{"compound": "NbCo2", "space_group": "No. 139", "method": "r2SCAN+rVV10", "energy of the lowest non-ferromagnetic order relative to the ferromagnetic state [meV per magnetic atom]": -7.9}
{"compound": "Fe2SBr2", "space_group": "Cm", "method": "r2SCAN+rVV10", "energy of the lowest non-ferromagnetic order relative to the ferromagnetic state [meV per magnetic atom]": -112}